Computed values

transition-state theory with Eckart tunneling on r2SCAN-D4//ωB97X-D3(BJ) predicts that OsO$_{4}$ + Si$_{2}$H$_{6}$ → OsO$_{2}$(SiH$_{3}$O)$_{2}$ (addition, gas phase) (remark: not checked against measurements; may be far slower at low pressure) has a log10 of the rate constant in cm³ molecule⁻¹ s⁻¹ (100 °C, high-pressure limit) of -22.8, a log10 of the rate constant in cm³ molecule⁻¹ s⁻¹ (200 °C, high-pressure limit) of -20.9, a log10 of the rate constant in cm³ molecule⁻¹ s⁻¹ (300 °C, high-pressure limit) of -19.6 and a log10 of the rate constant in cm³ molecule⁻¹ s⁻¹ (400 °C, high-pressure limit) of -18.7.

transition-state theory with Eckart tunneling on ωB97M-V//ωB97X-D3(BJ) gives the gas-phase ligand-exchange reaction WF$_{6}$ + SiH$_{2}$Cl$_{2}$ → WClF$_{5}$ + SiH$_{2}$ClF (remark: not checked against measurements) a log10 of the rate constant in cm³ molecule⁻¹ s⁻¹ (100 °C, high-pressure limit) of -31.8, a log10 of the rate constant in cm³ molecule⁻¹ s⁻¹ (200 °C, high-pressure limit) of -28.2, a log10 of the rate constant in cm³ molecule⁻¹ s⁻¹ (300 °C, high-pressure limit) of -25.8 and a log10 of the rate constant in cm³ molecule⁻¹ s⁻¹ (400 °C, high-pressure limit) of -24.1.

transition-state theory with Eckart tunneling on ωB97M-V//ωB97X-D3(BJ) gives the gas-phase abstraction BBr3 + H → BBr2 + HBr a log10 of the rate constant in cm³ molecule⁻¹ s⁻¹ (100 °C, high-pressure limit) of -21.2, a log10 of the rate constant in cm³ molecule⁻¹ s⁻¹ (200 °C, high-pressure limit) of -18.8, a log10 of the rate constant in cm³ molecule⁻¹ s⁻¹ (300 °C, high-pressure limit) of -17.3 and a log10 of the rate constant in cm³ molecule⁻¹ s⁻¹ (400 °C, high-pressure limit) of -16.2.

transition-state theory with Eckart tunneling on ωB97M-V//ωB97X-D3(BJ) predicts that the homogeneous gas-phase silylation step CoCl$_{2}$ + SiH$_{4}$ → Co(SiH$_{3}$)Cl + HCl (remark: not checked against measurements) has a log10 of the rate constant in cm³ molecule⁻¹ s⁻¹ (100 °C, high-pressure limit) of -30.7, a log10 of the rate constant in cm³ molecule⁻¹ s⁻¹ (200 °C, high-pressure limit) of -26.5, a log10 of the rate constant in cm³ molecule⁻¹ s⁻¹ (300 °C, high-pressure limit) of -23.8 and a log10 of the rate constant in cm³ molecule⁻¹ s⁻¹ (400 °C, high-pressure limit) of -21.8.

transition-state theory with Eckart tunneling on CCSD(T)//ωB97X-D3(BJ) gives the gas-phase protolysis Rh(CH2CHCH2)(CO)2 + CH3OH → Rh(CH3O)(CO)2 + CH3CHCH2 (remark: the same calculation in ωB97M-V missed its lab check on rates; its basis overbinds saddles with such heavy atoms, so the barrier is probably too low) a log10 of the rate constant in cm³ molecule⁻¹ s⁻¹ (100 °C, high-pressure limit) of -24.0, a log10 of the rate constant in cm³ molecule⁻¹ s⁻¹ (200 °C, high-pressure limit) of -21.9, a log10 of the rate constant in cm³ molecule⁻¹ s⁻¹ (300 °C, high-pressure limit) of -20.5 and a log10 of the rate constant in cm³ molecule⁻¹ s⁻¹ (400 °C, high-pressure limit) of -19.6.

transition-state theory with Eckart tunneling on ωB97M-V//ωB97X-D3(BJ) predicts that the gas-phase ligand-exchange reaction SiH$_{2}$Cl$_{2}$ + Al(C$_{2}$H$_{5}$)$_{3}$ → SiHCl$_{2}$CH$_{2}$CH$_{3}$ + AlH(C$_{2}$H$_{5}$)$_{2}$ (remark: not checked against measurements) has a log10 of the rate constant in cm³ molecule⁻¹ s⁻¹ (100 °C, high-pressure limit) of -24.6, a log10 of the rate constant in cm³ molecule⁻¹ s⁻¹ (200 °C, high-pressure limit) of -22.8, a log10 of the rate constant in cm³ molecule⁻¹ s⁻¹ (300 °C, high-pressure limit) of -21.5 and a log10 of the rate constant in cm³ molecule⁻¹ s⁻¹ (400 °C, high-pressure limit) of -20.6.

transition-state theory with Eckart tunneling on PBE0-D3(BJ)//ωB97X-D3(BJ) predicts that H + Hf(CH$_{3}$O)$_{4}$ → H$_{2}$ + Hf(CH$_{3}$O)$_{3}$(HCHO) (abstraction, gas phase) (remark: not checked against measurements) has a log10 of the rate constant in cm³ molecule⁻¹ s⁻¹ (100 °C, high-pressure limit) of -10.6, a log10 of the rate constant in cm³ molecule⁻¹ s⁻¹ (200 °C, high-pressure limit) of -10.4, a log10 of the rate constant in cm³ molecule⁻¹ s⁻¹ (300 °C, high-pressure limit) of -10.2 and a log10 of the rate constant in cm³ molecule⁻¹ s⁻¹ (400 °C, high-pressure limit) of -10.0.

transition-state theory with Eckart tunneling on ωB97M-V//ωB97X-D3(BJ) gives the gas-phase conversion of SiF$_{4}$ to SiClF$_{3}$ via protonolysis by HCl with release of HF (remark: this method missed its lab check on rates) a log10 of the rate constant in cm³ molecule⁻¹ s⁻¹ (100 °C, high-pressure limit) of -34.3, a log10 of the rate constant in cm³ molecule⁻¹ s⁻¹ (200 °C, high-pressure limit) of -29.7, a log10 of the rate constant in cm³ molecule⁻¹ s⁻¹ (300 °C, high-pressure limit) of -26.7 and a log10 of the rate constant in cm³ molecule⁻¹ s⁻¹ (400 °C, high-pressure limit) of -24.5.

transition-state theory with Eckart tunneling on PW6B95-D3(BJ)//ωB97X-D3(BJ) gives the gas-phase ligand exchange TaI5 + Si2H6 → TaHI4 + SiH3SiH2I (remark: not checked against measurements) a log10 of the rate constant in cm³ molecule⁻¹ s⁻¹ (100 °C, high-pressure limit) of -21.8, a log10 of the rate constant in cm³ molecule⁻¹ s⁻¹ (200 °C, high-pressure limit) of -20.3, a log10 of the rate constant in cm³ molecule⁻¹ s⁻¹ (300 °C, high-pressure limit) of -19.3 and a log10 of the rate constant in cm³ molecule⁻¹ s⁻¹ (400 °C, high-pressure limit) of -18.6.

transition-state theory with Eckart tunneling on r2SCAN-D4//ωB97X-D3(BJ) gives the gas-phase reaction MoCl5 + SiF(OH)(OSiH3)2 → Mo(OSiF(OSiH3)2)Cl4 + HCl (second reactant: a molecular model of a silanol beside a fluoride; surface modeled: silica) (remark: not checked against measurements) a log10 of the rate constant in cm³ molecule⁻¹ s⁻¹ (100 °C, high-pressure limit) of -17.6, a log10 of the rate constant in cm³ molecule⁻¹ s⁻¹ (200 °C, high-pressure limit) of -17.5, a log10 of the rate constant in cm³ molecule⁻¹ s⁻¹ (300 °C, high-pressure limit) of -17.4 and a log10 of the rate constant in cm³ molecule⁻¹ s⁻¹ (400 °C, high-pressure limit) of -17.3.

transition-state theory with Eckart tunneling on r2SCAN-D4//ωB97X-D3(BJ) gives the gas-phase reaction HN(CH3)2 + cyclo[OSiH2OSiH2OSiH2OSiH2] → CH3N(CH3)SiH2OSiH2OSiH2OSiH2OH (second reactant: a molecular model of a siloxane ring of four Si; surface modeled: silica) (remark: not checked against measurements) a log10 of the rate constant in cm³ molecule⁻¹ s⁻¹ (100 °C, high-pressure limit) of -27.2, a log10 of the rate constant in cm³ molecule⁻¹ s⁻¹ (200 °C, high-pressure limit) of -24.7, a log10 of the rate constant in cm³ molecule⁻¹ s⁻¹ (300 °C, high-pressure limit) of -23.0 and a log10 of the rate constant in cm³ molecule⁻¹ s⁻¹ (400 °C, high-pressure limit) of -21.7.

transition-state theory with Eckart tunneling on PW6B95-D3(BJ)//ωB97X-D3(BJ) predicts that the gas-phase abstraction Cu(acac)2 + H → Cu(CH3C(O)CHC(CH2)O)(acac) + H2 (acac: acetylacetonate) (remark: not checked against measurements) has a log10 of the rate constant in cm³ molecule⁻¹ s⁻¹ (100 °C, high-pressure limit) of -12.9, a log10 of the rate constant in cm³ molecule⁻¹ s⁻¹ (200 °C, high-pressure limit) of -12.4, a log10 of the rate constant in cm³ molecule⁻¹ s⁻¹ (300 °C, high-pressure limit) of -12.0 and a log10 of the rate constant in cm³ molecule⁻¹ s⁻¹ (400 °C, high-pressure limit) of -11.7.

transition-state theory with Eckart tunneling on CCSD(T)//ωB97X-D3(BJ) predicts that the gas-phase addition MoO2Cl2 + N2H4 → MoO(NH2NH)(OH)Cl2 (remark: not checked against measurements; may be far slower at low pressure; its basis overbinds saddles with such heavy atoms, so the barrier is probably too low) has a log10 of the rate constant in cm³ molecule⁻¹ s⁻¹ (100 °C, high-pressure limit) of -23.9, a log10 of the rate constant in cm³ molecule⁻¹ s⁻¹ (200 °C, high-pressure limit) of -22.2, a log10 of the rate constant in cm³ molecule⁻¹ s⁻¹ (300 °C, high-pressure limit) of -20.9 and a log10 of the rate constant in cm³ molecule⁻¹ s⁻¹ (400 °C, high-pressure limit) of -20.0.

transition-state theory with Eckart tunneling on PBE0-D3(BJ)//ωB97X-D3(BJ) predicts that the gas-phase conversion of WOCl$_{4}$ to WO(NH$_{2}$NH)Cl$_{3}$ via protonolysis by N$_{2}$H$_{4}$ with release of HCl (remark: the same calculation in ωB97M-V missed its lab check on rates; overstated, as the saddle lies below the reactants) has a log10 of the rate constant in cm³ molecule⁻¹ s⁻¹ (100 °C, high-pressure limit) of -13.0, a log10 of the rate constant in cm³ molecule⁻¹ s⁻¹ (200 °C, high-pressure limit) of -13.4, a log10 of the rate constant in cm³ molecule⁻¹ s⁻¹ (300 °C, high-pressure limit) of -13.6 and a log10 of the rate constant in cm³ molecule⁻¹ s⁻¹ (400 °C, high-pressure limit) of -13.7.

transition-state theory with Eckart tunneling on ωB97M-V//ωB97X-D3(BJ) gives the gas-phase protolysis WH2Cp2 + HCl → WH2CpCl + CpH (remark: this method missed its lab check on rates; a far lower saddle may exist) a log10 of the rate constant in cm³ molecule⁻¹ s⁻¹ (100 °C, high-pressure limit) of -29.2, a log10 of the rate constant in cm³ molecule⁻¹ s⁻¹ (200 °C, high-pressure limit) of -25.8, a log10 of the rate constant in cm³ molecule⁻¹ s⁻¹ (300 °C, high-pressure limit) of -23.6 and a log10 of the rate constant in cm³ molecule⁻¹ s⁻¹ (400 °C, high-pressure limit) of -22.0.

transition-state theory with Eckart tunneling on CCSD(T)//ωB97X-D3(BJ) gives OsO$_{4}$ + NH$_{3}$ → OsO$_{2}$(NH$_{2}$O)(OH) (addition, gas phase) (remark: not checked against measurements; may be far slower at low pressure; its basis overbinds saddles with such heavy atoms, so the barrier is probably too low) a log10 of the rate constant in cm³ molecule⁻¹ s⁻¹ (100 °C, high-pressure limit) of -36.2, a log10 of the rate constant in cm³ molecule⁻¹ s⁻¹ (200 °C, high-pressure limit) of -31.3, a log10 of the rate constant in cm³ molecule⁻¹ s⁻¹ (300 °C, high-pressure limit) of -28.0 and a log10 of the rate constant in cm³ molecule⁻¹ s⁻¹ (400 °C, high-pressure limit) of -25.7.

transition-state theory with Eckart tunneling on PW6B95-D3(BJ)//ωB97X-D3(BJ) predicts that the gas-phase abstraction Ir(MeCp)(chd) + CH3 → Ir(cyclo[C(CH2)CHCHCHCH])(chd) + CH4 (chd: 1,3-cyclohexadiene) (remark: not checked against measurements) has a log10 of the rate constant in cm³ molecule⁻¹ s⁻¹ (100 °C, high-pressure limit) of -17.6, a log10 of the rate constant in cm³ molecule⁻¹ s⁻¹ (200 °C, high-pressure limit) of -16.9, a log10 of the rate constant in cm³ molecule⁻¹ s⁻¹ (300 °C, high-pressure limit) of -16.4 and a log10 of the rate constant in cm³ molecule⁻¹ s⁻¹ (400 °C, high-pressure limit) of -15.9.

transition-state theory with Eckart tunneling on PW6B95-D3(BJ)//ωB97X-D3(BJ) predicts that the gas-phase oxidative addition of SiH$_{4}$ to Ru(CH$_{2}$CHCHCH$_{2}$)(CO)$_{2}$ to form RuH(CH$_{2}$CHCHCH$_{2}$)(SiH$_{3}$)(CO)$_{2}$ (remark: the same calculation in ωB97M-V missed its lab check on rates; in ωB97M-V at 300 °C it's limited by collisions, so only an upper bound; a far lower saddle may exist; overstated, as the saddle lies below the reactants; may be far slower at low pressure) has a log10 of the rate constant in cm³ molecule⁻¹ s⁻¹ (100 °C, high-pressure limit) of -9.4, a log10 of the rate constant in cm³ molecule⁻¹ s⁻¹ (200 °C, high-pressure limit) of -9.3, a log10 of the rate constant in cm³ molecule⁻¹ s⁻¹ (300 °C, high-pressure limit) of -9.3 and a log10 of the rate constant in cm³ molecule⁻¹ s⁻¹ (400 °C, high-pressure limit) of -9.4.

transition-state theory with Eckart tunneling on ωB97M-V//ωB97X-D3(BJ) predicts that the gas-phase ligand-exchange reaction TiBr$_{4}$ + Si$_{2}$H$_{6}$ → TiHBr$_{3}$ + SiH$_{3}$SiH$_{2}$Br (remark: not checked against measurements) has a log10 of the rate constant in cm³ molecule⁻¹ s⁻¹ (100 °C, high-pressure limit) of -30.1, a log10 of the rate constant in cm³ molecule⁻¹ s⁻¹ (200 °C, high-pressure limit) of -26.6, a log10 of the rate constant in cm³ molecule⁻¹ s⁻¹ (300 °C, high-pressure limit) of -24.3 and a log10 of the rate constant in cm³ molecule⁻¹ s⁻¹ (400 °C, high-pressure limit) of -22.7.

transition-state theory with Eckart tunneling on ωB97M-V//ωB97X-D3(BJ) predicts that the gas-phase oxidative addition CoCp(CO) + CH3CH2I → Co(C2H5)CpI(CO) (remark: this method missed its lab check on rates; needs a change of spin, so may be far slower; may be far slower at low pressure; backside and radical paths weren't searched) has a log10 of the rate constant in cm³ molecule⁻¹ s⁻¹ (100 °C, triplet path, high-pressure limit) of -23.0, a log10 of the rate constant in cm³ molecule⁻¹ s⁻¹ (200 °C, triplet path, high-pressure limit) of -21.2, a log10 of the rate constant in cm³ molecule⁻¹ s⁻¹ (300 °C, triplet path, high-pressure limit) of -20.0 and a log10 of the rate constant in cm³ molecule⁻¹ s⁻¹ (400 °C, triplet path, high-pressure limit) of -19.2.

transition-state theory with Eckart tunneling on r2SCAN-D4//ωB97X-D3(BJ) predicts that the gas-phase ligand-exchange reaction Pt(CH$_{2}$CHCH$_{2}$)$_{2}$ + Zn(C$_{2}$H$_{5}$)$_{2}$ → Pt(CH$_{2}$CHCH$_{2}$)(C$_{2}$H$_{5}$) + Zn(CH$_{2}$CHCH$_{2}$)(C$_{2}$H$_{5}$) (remark: not checked against measurements) has a log10 of the rate constant in cm³ molecule⁻¹ s⁻¹ (100 °C, high-pressure limit) of -21.6, a log10 of the rate constant in cm³ molecule⁻¹ s⁻¹ (200 °C, high-pressure limit) of -19.1, a log10 of the rate constant in cm³ molecule⁻¹ s⁻¹ (300 °C, high-pressure limit) of -18.3 and a log10 of the rate constant in cm³ molecule⁻¹ s⁻¹ (400 °C, high-pressure limit) of -17.8.

transition-state theory with Eckart tunneling on ωB97M-V//ωB97X-D3(BJ) predicts that the gas-phase reaction Hf(MeCp)2(CH3)2 + Si(NH2)4 → Hf(MeCp)2(CH3)(NH2) + Si(CH3)(NH2)3 (second reactant: a molecular model of an amino group; surface modeled: silicon nitride) (remark: not checked against measurements; another of the model's groups binds in the highest saddle, which may lie too low; part of the path wasn't followed, so the barrier may be higher) has a log10 of the rate constant in cm³ molecule⁻¹ s⁻¹ (100 °C, high-pressure limit) of -29.7, a log10 of the rate constant in cm³ molecule⁻¹ s⁻¹ (200 °C, high-pressure limit) of -27.0, a log10 of the rate constant in cm³ molecule⁻¹ s⁻¹ (300 °C, high-pressure limit) of -25.3 and a log10 of the rate constant in cm³ molecule⁻¹ s⁻¹ (400 °C, high-pressure limit) of -24.1.

transition-state theory with Eckart tunneling on ωB97M-V//ωB97X-D3(BJ) predicts that the gas-phase addition MoO2Cl2 + SiH4 → MoO(SiH3)(OH)Cl2 (remark: not checked against measurements; may be far slower at low pressure) has a log10 of the rate constant in cm³ molecule⁻¹ s⁻¹ (100 °C, high-pressure limit) of -37.6, a log10 of the rate constant in cm³ molecule⁻¹ s⁻¹ (200 °C, high-pressure limit) of -32.5, a log10 of the rate constant in cm³ molecule⁻¹ s⁻¹ (300 °C, high-pressure limit) of -29.1 and a log10 of the rate constant in cm³ molecule⁻¹ s⁻¹ (400 °C, high-pressure limit) of -26.7.

transition-state theory with Eckart tunneling on CCSD(T)//ωB97X-D3(BJ) gives the gas-phase ligand-exchange reaction TiF$_{4}$ + Al(CH$_{3}$)$_{3}$ → Ti(CH$_{3}$)F$_{3}$ + Al(CH$_{3}$)$_{2}$F (remark: not checked against measurements; overstated, as the saddle lies below the reactants; its basis overbinds saddles with such heavy atoms, so the barrier is probably too low) a log10 of the rate constant in cm³ molecule⁻¹ s⁻¹ (100 °C, high-pressure limit) of -9.5, a log10 of the rate constant in cm³ molecule⁻¹ s⁻¹ (200 °C, high-pressure limit) of -9.5, a log10 of the rate constant in cm³ molecule⁻¹ s⁻¹ (300 °C, high-pressure limit) of -9.7 and a log10 of the rate constant in cm³ molecule⁻¹ s⁻¹ (400 °C, high-pressure limit) of -10.1.